Simulation summary

rSCAN run on Cd2SeTe [P-4m2] (remark: doubtful: it includes the strain energy of another functional's geometry) finished: ΔE (vs. Pmn21 phase) = 4.25 meV per atom